Calculated properties

According to DFT-PBEsol, the (111) surface plane of fcc copper (thickness t = 4.1 Å) has a γ_surf of 1.59 J m-2. Experimentally, Cu (fcc, Fm-3m) has a mean surface energy of 1.7 J/m². According to PET-MAD-S 1.6 (machine-learned potential), the (101̄0) surface plane of 1T-iridium ditelluride (thickness t = 10.2 Å) has a γ_surf of 0.73 J m-2. At the DFT-r2SCAN level, the (110) surface plane of tetragonal K₂Zn₆O₇ (P4₂/mnm, no. 136) (thickness t = 7.7 Å) shows a γ_surf of 1.09 J m-2. At the DFT-r2SCAN level, the (110) surface plane of tetragonal NiCuAl₂ (P4/mmm, no. 123) (thickness t = 6.1 Å) shows a γ_surf of 1.48 J m-2. At the PET-MAD-S 1.6 (machine-learned potential) level, the (010) surface plane of marcasite-type osmium diphosphide (thickness t = 8.8 Å) shows a γ_surf of 2.20 J m-2. According to non-SCC DFTB (tight binding), the (100) surface plane of orthorhombic silica (Pna2₁, no. 33) (thickness t = 5.1 Å) has a γ_surf of 0.92 J m-2. In experiments on SiO2 (phase not stated), the mean surface energy is 0.287 J/m². According to DFT-PBE, the (10-10) surface of NiAs-type MgTe (P63/mmc) (18.1 Å film) (remark: doubtful: it includes the strain energy of another functional's geometry) has a γ_surf of 0.40 J m-2. According to DFT-r2SCAN, the (100) surface plane of monoclinic niobium dioxide (C2/m, no. 12) (thickness t = 6.1 Å) has a γ_surf of 1.48 J m-2. According to DFT-PBE, the (100) surface plane of tetragonal lanthanum dicarbide (thickness t = 3.9 Å) (remark: doubtful: it includes the strain energy of another functional's geometry) has a γ_surf of 0.98 J m-2. At the DFT-PBEsol level, the (110) surface plane of orthorhombic titanium aluminide (Pmmm, no. 47) (thickness t = 4.7 Å) shows a γ_surf of 1.55 J m-2. According to DFT-r2SCAN, the (010) surface plane of orthorhombic TiWSi₄ (Amm2, no. 38) (thickness t = 6.7 Å) (remark: doubtful: it includes the strain energy of another functional's geometry) has a γ_surf of 1.84 J m-2. At the MACE-MPA-0 (machine-learned potential) level, the (010) surface plane of orthorhombic ordered W₀.₆Mo₀.₄Si₂ (Fmmm, no. 69) (thickness t = 7.9 Å) shows a γ_surf of 2.31 J m-2. At the DFT-PBEsol level, the (101) surface plane of tetragonal ditantalum silicide (I4/mcm, no. 140) (thickness t = 3.9 Å) shows a γ_surf of 2.71 J m-2. According to DFT-PBEsol, the (010) surface plane of orthorhombic ordered PtGe₀.₅Si₀.₅ (Pmc2₁, no. 26) (thickness t = 12.0 Å) has a γ_surf of 1.93 J m-2. At the PET-OMat-S (machine-learned potential) level, the (001) surface of galena (PbS) (Fm-3m) (17.7 Å film) shows a γ_surf of 0.15 J m-2. At the SevenNet-0 (machine-learned potential) level, the (100) surface plane of orthorhombic nickel germanide (Pnma, no. 62) (thickness t = 8.1 Å) shows a γ_surf of 1.38 J m-2. At the DFT-PBEsol level, the (112̄0) surface plane of rhombohedral cobalt aluminide (R3̄m, no. 166) (thickness t = 9.4 Å) shows a γ_surf of 2.10 J m-2. According to PET-OMat-S (machine-learned potential), the (112̄0) surface plane of trigonal PdNiSeTe (P3m1, no. 156) (thickness t = 5.9 Å) has a γ_surf of 0.43 J m-2. At the DFT-PBE level, the (110) surface of Ba2Te3 (I41md) (9.4 Å film) shows a γ_surf of 0.30 J m-2. At the DFT-r2SCAN level, the (110) surface of PtAgCuZn (Pmm2) (11.2 Å film) shows a γ_surf of 1.19 J m-2. At the DFT-PBE level, the (001) surface plane of rock-salt niobium carbide (Fm3̄m, no. 225) (thickness t = 11.2 Å) shows a γ_surf of 1.42 J m-2. In experiments on NbC (Fm-3m), the mean surface energy is 2.35 J/m². According to DFT-PBE, the (110) surface of CaCl2 (Fm-3m) (9.4 Å film) (remark: doubtful: it includes the strain energy of another functional's geometry) has a γ_surf of 0.20 J m-2. At the SevenNet-l3i5 (machine-learned potential) level, the (112̄0) surface plane of trigonal Ga₃PAs₂ (P3m1, no. 156) (thickness t = 7.9 Å) shows a γ_surf of 0.59 J m-2. At the SevenNet-l3i5 (machine-learned potential) level, the (110) surface plane of orthorhombic Fe₂PtPd (Pmmm, no. 47) (thickness t = 6.5 Å) shows a γ_surf of 1.95 J m-2. At the PET-OMat-S (machine-learned potential) level, the (10-10) surface of WN (P63mc) (7.6 Å film) shows a γ_surf of 1.20 J m-2. According to PBE+D3(BJ), the (001) surface plane of monoclinic ordered Ge₀.₅Si₀.₅O₂ (P2₁/c, no. 14) (thickness t = 9.4 Å) (remark: doubtful: it includes the strain energy of another functional's geometry) has a γ_surf of 1.92 J m-2. According to PET-OMat-S (machine-learned potential), the (101) surface of CeFe2Si2 (I4/mmm) (10.9 Å film) has a γ_surf of 2.02 J m-2. According to DFT-PBEsol, the (001) surface plane of bcc iron (thickness t = 8.5 Å) has a γ_surf of 3.13 J m-2. Experiment gives Fe (Im-3m) a mean surface energy of 2 J/m². According to SevenNet-l3i5 (machine-learned potential), the (100) surface plane of orthorhombic TiRuO₄ (Cmmm, no. 65) (thickness t = 6.4 Å) has a γ_surf of 0.80 J m-2. At the MACE-MPA-0 (machine-learned potential) level, the (010) surface plane of orthorhombic Al₃P₂As (Imm2, no. 44) (thickness t = 5.9 Å) shows a γ_surf of 0.84 J m-2. At the DFT-PBE level, the (001) surface plane of zabuyelite (lithium carbonate) (thickness t = 5.8 Å) shows a γ_surf of 0.17 J m-2. At the DFT-r2SCAN level, the (11-20) surface of ScIn3C3 (P-6m2) (3.8 Å film) shows a γ_surf of 0.44 J m-2.